First-principles data

Calculations on the first transition state in the aqueous cleavage of the W-O bond of WO2(OH)-OWO2OH (a cluster model of WO3) by H2O2 (keeping its O-O bond) (3 further explicit waters, etchant at 1 mol/L, a path on which the metal first binds the new group; at this point: W-O forms) with B3LYP-D4/C-PCM yield a W–O distance to the leaving group of 2.002 Å, an absolute value of the imaginary frequency of 74 cm-1, an internuclear distance of the nascent W–O bond of 3.296 Å and a forming bond–leaving group bond angle of 68 deg.
With RPBE + transition-state theory with r²SCAN vibrations, we obtain for the Re-Al compound Re<sub>2</sub>Al [I4/mmm, No. 139] (0.2 atomic percent excess aluminum) (remark: the same calculation in r2SCAN missed its lab check on diffusion in compounds; a lower path may exist) an activation energy for net-transport (non-tracer) diffusion of Re along the c axis at 300 °C of 5.17 eV, a log₁₀ of the c-axis Re diffusivity for net mass transport (not the tracer diffusivity) in cm²/s at 100 °C of -71.2, a log₁₀ of the c-axis Re diffusivity for net mass transport (not the tracer diffusivity) in cm²/s at 300 °C of -46.9 and a log₁₀ of the c-axis Re diffusivity for net mass transport (not the tracer diffusivity) in cm²/s at 400 °C of -40.1.
Calculations on CH<sub>2</sub>C* → CH<sub>2</sub>* + C* on Mo(111) with harmonic transition-state theory on r²SCAN+rVV10//rev-vdW-DF2 (remark: the same calculation in rev-vdW-DF2 missed its lab check on barriers) yield a log10 of the forward rate coefficient in s⁻¹ at 200 °C of 4.5, a log10 of the forward rate coefficient in s⁻¹ at 300 °C of 6.0, a log10 of the forward rate coefficient in s⁻¹ at 400 °C of 7.1 and a 300 °C reverse rate constant per site at unit coverages, log10(k/s⁻¹) of 7.0.
Calculations on the reaction Rh(C2H4)2(Cp)* + H* → Rh(C2H4)2* + CpH* on Rh(211) with r²SCAN+rVV10//rev-vdW-DF2 (remark: this method puts whole depositions too far uphill; a pose with a barely broken bond is lower; the slab's lower magnetic state isn't used) yield a ΔE of reaction with adsorbates at infinite separation of -1.33 eV.
Calculations on Cu interstitial in a-Ta<sub>3</sub>N<sub>5</sub> (in charge state +2, mean value across supercells) with PBEsol on r²SCAN geometries (remark: not checked against measurements; a learned potential made the glass; charge or spin leaves the guest in some cells) yield a migration energy barrier to a distance of 10 Å, referenced to the lowest site of 1.53 eV.
Calculations on C<sub>O</sub> in m-HfO<sub>2</sub> (O site with 3 Hf ligands, mean bond length 2.08 Å, net spin moment 0 μB when the charge is +4 and 1 μB when it is +3, metastable geometry at charge +3) with HISS (remark: it has rearranged away from the named sites; this method missed its lab check) yield a transition level ε(+4/+3) measured from the VBM of 3.47 eV and a transition level ε(+4/+3) measured down from the CBM of 3.10 eV.
Calculations on a Si atom (bonded to 1 H at 1.46 Å and 3 O at 1.61 to 1.62 Å; bonded to the added H; 2.9 Å into the amorphous SiO2 from the SiO2/HfO2 interface nearest the channel's upper face) at interstitial H (charge -1; 2.2 Å into the amorphous SiO2 from the Si0.75Ge0.25/SiO2 interface at the channel's upper face) in a stack of HfO<sub>2</sub> with an interfacial layer of SiO<sub>2</sub> on Si<sub>0.75</sub>Ge<sub>0.25</sub>(001) strained to match silicon with HSE06 ΔSCF (remark: atoms' shifts narrowly missed their lab check; one small model of the interface; the alloy is an ordered stand-in; includes a wider rearrangement of the stack; atoms move off their sites; the frozen core made Si's shifts 12% too large in test molecules) yield an E<sub>B</sub>(Si 2p, with defect) − E<sub>B</sub>(Si 2p, same atom without defect) of -0.40 eV.
With B2GP-PLYP-D3(BJ)//ωB97X-D3(BJ), we obtain for the gas-phase dissociative ionization e⁻ + Ta(NEt)I3 → Ta(NEt)I2 + I⁺ + 2 e⁻ (remark: not checked against measurements; includes a large, rough spin-orbit shift) a thermochemical onset at 0 K of 14.03 eV.
With r²SCAN+rVV10, we obtain for the reaction Si-O + H2O → Si-OH + H-O of one molecule with one Si-O bond in glassy Na<sub>2</sub>Si<sub>2</sub>O<sub>5</sub> (attack on Si in one SiO4 unit, breaking a representative 1.56 Å bond to O with 1 Si and 3 Na neighbors at 112°, 113° and 144° to that bond) (remark: barely checked against measurements; a learned potential made the glass; other bonds change too; probably about 0.2 eV too low, to judge by coupled cluster on molecules; the search is unsure in glasses with a metal; the attacked bond doesn't fully break; includes a lasting rearrangement of the glass) a barrier height ΔE‡ relative to the infinitely separated molecule and glass of 1.01 eV.
Calculations on the etch step NF3(g) → F (on 1 Ge) + NF2 (near the surface, with no covalent bond to it) (NF3 breaking its N-F bond) on bare Ge(111), with adatoms and rest atoms (2×2) (1.66 nm² cell) with rev-vdW-DF2//r²SCAN+rVV10 (remark: not checked against measurements; the path was followed in a higher electronic state) yield an E(product) − E(separated reactants) of -1.69 eV.
With HSE06 on r²SCAN geometries, we obtain for a Zn atom (neighbours O at 1.97, 1.98, 2.07 and 2.10 Å; nearest metal Ga at 2.83 Å; 4.38 Å from the defect) at an O vacancy (charge +1; the missing O was bonded to 1 In, 1 Ga and 2 Zn; nearest metals Ga at 1.6 Å, Zn at 2.1 Å, In at 2.3 Å, Zn at 2.7 Å and Ga at 3.4 Å) in a-InGaZnO<sub>4</sub> obtained at a quenching rate of 270 K ps⁻¹ (remark: a learned potential made the glass; the structure isn't a minimum in HSE06; this form is never the stable one in HSE06) an integrated s spin density within the atom's PAW sphere of 0.002 electrons, a p component of the local spin magnetization in the PAW sphere of 0.000 electrons and a local d spin magnetization in the PAW sphere of 0.001 electrons.
With rev-vdW-DF2, we obtain for RuF adsorbed on Ru(0001) (remark: this method missed its lab check) a ΔE<sub>f</sub> (vs. Ru(s), HF(g), H<sub>2</sub>(g)) of 0.25 eV.
With r²SCAN+rVV10, we obtain for one NH3 molecule on free-standing graphene with a six-atom hole (one ring) whose 6 rim atoms are replaced by N (in its physisorption well) a centre-of-mass distance to the sheet's mid-plane of 1.76 Å, a lateral COM distance from the defect centre of 0.12 Å, an angle between the line from the molecule's N to the mean of its H and the normal that points away from the sheet of 157 degrees, a net Bader charge on the molecule of -0.02 e, a shortest interatomic distance between the molecule's hydrogen and the sheet's nitrogen of 2.31 Å and a longest N-H bond length in the molecule of 1.020 Å.
Calculations on tetrakis(dimethylamido)hafnium adsorbed on a full inhibitor layer of bis(dimethylamino)dimethylsilane (bound by SiMe2(NMe2)2 + H* → SiC4H12N* + C2H7N; 2.0 per nm²), less one molecule per cell, on β-Si<sub>3</sub>N<sub>4</sub>(0001) slab carrying 6.0 OH and 6.0 NH surface groups per nm² (1.50 nm² periodic slab model) with transition-state theory on r²SCAN+rVV10 (remark: not checked against measurements; the slab has a lower form; with estimated vibrations) yield an Arrhenius E<sub>a</sub> for molecular desorption at 250 °C of 1.05 eV, a base-10 logarithm of the Arrhenius A factor for non-dissociative desorption in s⁻¹ at 250 °C of 19.1, a log10[k<sub>des</sub>,mol (s⁻¹)] at 150 °C of 6.6, a log10[k<sub>des</sub>,mol (s⁻¹)] at 250 °C of 9.0 and a log10[k<sub>des</sub>,mol (s⁻¹)] at 350 °C of 10.6.
With LAK ΔSCF on r²SCAN geometries, we obtain for an In atom (with a share of the trapped electrons; neighbours O at 2.11, 2.19, 2.21 and 2.26 Å; nearest metal In at 2.83 Å; 3.32 Å from the defect) at interstitial H (charge -1; as a hydroxyl; nearest metals Ga at 2.4 Å, Zn at 2.6 Å, Zn at 2.8 Å, In at 2.9 Å and Ga at 3.0 Å) in amorphous 4:2:3 indium-gallium-zinc oxide (remark: not checked against measurements; a learned potential made the glass; metals trap two of the electrons, and in HSE06 such forms are almost never as stable as charge +1; without the cell's charged background, about 0.2 eV higher per unit of positive charge) an E<sub>B</sub>(In 3d) − ⟨E<sub>B</sub>(In 3d, defect-free film)⟩ of -0.39 eV.
With HSE06, we obtain for Mo<sub>i</sub> in cubic O<sub>3</sub>Y<sub>2</sub> [Ia-3, No. 206] (remark: a lower state may be missing; less sure for a partly filled d or f shell; the host's gap may be too narrow; this method missed its lab check) a transition level ε(+2/+1) measured from the VBM of 3.24 eV, a transition level ε(+2/+1) measured down from the CBM of 2.42 eV, a transition level ε(+1/0) measured from the VBM of 4.26 eV and a transition level ε(+1/0) measured down from the CBM of 1.39 eV.
Calculations on rhombohedrally stacked 8-layer WS<sub>2</sub> with the layer sequence AbA BcB CaC AbA BcB CaC AbA BcB (registry given bottom first, anions in caps) with optB86b-vdW (remark: not checked against measurements) yield a change in average atomic-site electrostatic potential from layer 1 to layer 2 (numbered from the bottom up) of -49.5 mV, a change in average atomic-site electrostatic potential from layer 2 to layer 3 (numbered from the bottom up) of -57.6 mV, a change in average atomic-site electrostatic potential from layer 3 to layer 4 (numbered from the bottom up) of -57.8 mV, a change in average atomic-site electrostatic potential from layer 4 to layer 5 (numbered from the bottom up) of -57.9 mV, a change in average atomic-site electrostatic potential from layer 5 to layer 6 (numbered from the bottom up) of -57.8 mV and a change in average atomic-site electrostatic potential from layer 6 to layer 7 (numbered from the bottom up) of -57.9 mV.
With r²SCAN+rVV10, we obtain for the reaction Sn (second layer) + Si (top layer) → Sn (top layer) + Si (second layer) (direct exchange between the top two layers; the two bonded atoms swap places directly, with no adatom or vacancy to help) on clean Si(001) 2×1 (2.36 nm² simulation cell) (remark: not checked against measurements; a bare dimer is flat rather than buckled in some state) a Δ<sub>r</sub>E of -0.45 eV and an E<sub>rxn</sub> to the product, at the best site located of -0.70 eV.
With rev-vdW-DF2, we obtain for Ru_S defect in a free-standing 2H-MoS<sub>2</sub> monolayer (remark: a lower bound, as the guest's own compounds aren't counted; not checked against measurements) a defect formation energy in the neutral charge state, Mo-rich limit, hcp Ru reference of 3.67 eV and a defect formation energy in the neutral charge state, S-rich limit, hcp Ru reference of 5.01 eV.
With ωB97M-V//r²SCAN+rVV10, we obtain for the reaction O-H* + Al(iBu)3 → O-Al(iBu)2* + isobutane (Al(iBu)3 = triisobutylaluminium) on amorphous SiO<sub>2</sub> with a methylated surface, used as a model of SiOCH, having 2.8 Si-CH<sub>3</sub> and 1.4 OH per square nanometer (1.45 nm² periodic slab model) (remark: r2SCAN+rVV10 missed its lab check on barriers; crowded by its periodic images; one patch of a glass that a learned potential made; the slab may have a lower form) an activation barrier from the adsorbed state of 0.45 eV.
Calculations on the reaction [Cu(H<sub>2</sub>O)<sub>6</sub>]²⁺ + C<sub>4</sub>H<sub>4</sub>O<sub>6</sub>²⁻ ⇌ [Cu(C<sub>4</sub>H<sub>4</sub>O<sub>6</sub>)(H<sub>2</sub>O)<sub>3</sub>] + 3 H<sub>2</sub>O in aqueous solution (ligand, in any protonation state: L-tartrate) with ωB97M-V/SMD//B3LYP-D4 with no outer waters (remark: this method missed its lab check; the method's mean absolute error on like measurements is 8.1 log units) yield a log stability constant (log₁₀ K) at 25 °C of 13.5 and a standard Gibbs energy of reaction (Δ<sub>r</sub>G°) at 25 °C of -77.2 kJ/mol.
Calculations on P21/c HfO<sub>2</sub> with 12.5% of the cations replaced by Al and 12.5% by Ta (stress-free, Hf<sub>24</sub>Al<sub>4</sub>Ta<sub>4</sub>O<sub>64</sub> SQS supercell, one configuration) with r²SCAN+rVV10 yield a mean static k value at fixed strain of 18.4, an ε<sub>min</sub>^S (static, smallest principal value) of 15.4, an intermediate principal static dielectric constant at constant strain of 19.2 and a highest principal static k value at fixed strain of 20.8.
With r2SCAN, we obtain for layered hexagonal Al<sub>0.67</sub>Sc<sub>0.33</sub>N, held flat, with Ge substituted on 6.25% of cation sites and 2.08% of cation sites left vacant for charge compensation (stress-free, Al<sub>28</sub>Sc<sub>16</sub>Ge<sub>3</sub>N<sub>48</sub> SQS supercell, one configuration) (remark: not checked against measurements) a unit-cell edge length a of 3.441 Å and a unit-cell parameter c of 4.304 Å.
With r²SCAN+rVV10, we obtain for Ir grown pseudomorphically on the clean ZrN(100) surface (3 ML coverage) a work function Φ of 4.31 eV, a shortest distance between the first layer and substrate N atoms of 2.05 Å, a QTAIM (Bader) charge per atom of the first layer of -0.26 e, a magnitude of the topmost atomic layer's Hirshfeld magnetic moment per atom (spin only) of 0.00 μ_B and a d-band centre of the outermost atomic layer, referenced to the Fermi energy of -2.13 eV.
Calculations on the gas-phase reaction CH3CCN(CH3)CH3 → CH3CCNCH3 + CH3 with rev-vdW-DF2//PBE0-D3(BJ) yield an enthalpy of reaction at 298 K of 254.7 kJ/mol.
With LDA + Kubo-Greenwood on PBEsol geometries, we obtain for randomly distributed Ge_Si substitutional defects in cobalt silicide CoSi<sub>2</sub> [Fm-3m, No. 225] (4% of Si sites, equivalent to 2.9 per 100 total lattice sites, no thermal vibrations, isotropic average) (remark: not checked against measurements; the extrapolation to zero broadening is over 20% unsure; unreliable and perhaps mostly an artifact, as the method gives even the perfect crystal a sizable resistivity) a ρ<sub>res</sub> of 1.1 uOhm cm and a residual electrical resistivity normalized by defect concentration of 0.38 μΩ cm per % of sites.
With r²SCAN ΔSCF, we obtain for an In atom (with a share of the trapped electrons; neighbours O at 2.15, 2.22, 2.26, 2.27 and 2.30 Å; nearest metal In at 2.81 Å; 2.7 Å from the defect) at interstitial H (charge -1; as a hydroxyl; nearest metals Zn at 2.3 Å, Ga at 2.5 Å, In at 2.7 Å, In at 2.7 Å and In at 2.7 Å) in amorphous 3:2:1 indium-gallium-zinc oxide (remark: not checked against measurements; a learned potential made the glass; it may ionize in a larger cell; metals trap two of the electrons, and in HSE06 such forms are almost never as stable as charge +1; includes a lasting rearrangement of the glass; without the cell's charged background, about 0.2 eV higher per unit of positive charge) an E<sub>B</sub>(In 3d) − ⟨E<sub>B</sub>(In 3d, defect-free film)⟩ of -0.51 eV.
Calculations on the reaction 2 Ru(chd)(CO)3(g) + Si3H8(g) → Ru2Si3(s) + 2 C6H6(g) + 6 CO(g) + 6 H2(g) (chd: 1,3-cyclohexadiene) with r²SCAN+rVV10//rev-vdW-DF2 (remark: this method missed its lab check, putting depositions too far uphill) yield an electronic energy change of the reaction, ΔE of 1.92 eV, a Gibbs free energy of reaction at 200 °C and 1 bar partial pressure of each gas of -5.59 eV, a Gibbs free energy of reaction at 300 °C and 1 bar partial pressure of each gas of -6.96 eV and a Gibbs free energy of reaction at 400 °C and 1 bar partial pressure of each gas of -8.32 eV.
With r2SCAN, we obtain for Cl substituting for Al at the coincidence interface of NiAl(110) with bcc Ta(110) (area per solute 0.70 nm², surface cell ratio 2:3, relative rotation 0°, residual Ta strain 0.1% / 0.1%) (remark: this method missed its lab check; an idealized interface, with no sites tried inside the Ta; the conductor would break within itself first) a free-surface minus interface segregation energy per solute atom (Rice-Wang, negative = embrittling), with the solute on the Ta fracture surface of -3.38 eV and a ΔW<sub>sep</sub> (solute on the Ta fracture surface) of -0.78 J/m².
With r²SCAN+rVV10, we obtain for brookite TiO<sub>2</sub> with 2 Ti replaced by Ge in a cell of 8 formula units (single SQS, relaxed to zero stress) (remark: this method missed its lab check; these methods wrongly put other TiO2 phases below rutile; the brookite cell's phonons weren't tested) an E − E<sub>rutile</sub> of 7.6 meV per formula unit.
With CCSD(T)//ωB97X-D3(BJ), we obtain for gaseous HCOF (name: formyl fluoride) (remark: not checked against measurements; the ion is at best metastable) an adiabatic EA of -0.67 eV and a VDE (anion) of 0.59 eV.
With LDA, we obtain for polar orthorhombic (Pca21) ZrO2 with Bi on 12.5% of the cation sites and compensating vacancies on 3.12% of the O sites (stress-free, one quasi-random Zr28Bi4O62 cell, single domain, axis 1 the long one and 3 along the polarization as counted from fluorite) (remark: not checked against measurements; uncertain, as one strain is very soft) a piezoelectric modulus d<sub>33</sub> of -4.0 pm/V, a piezoelectric modulus d<sub>31</sub> of -0.7 pm/V, a piezoelectric modulus d<sub>32</sub> of -4.0 pm/V, a piezoelectric modulus d<sub>15</sub> of -4.0 pm/V and a piezoelectric modulus d<sub>24</sub> of 10.4 pm/V.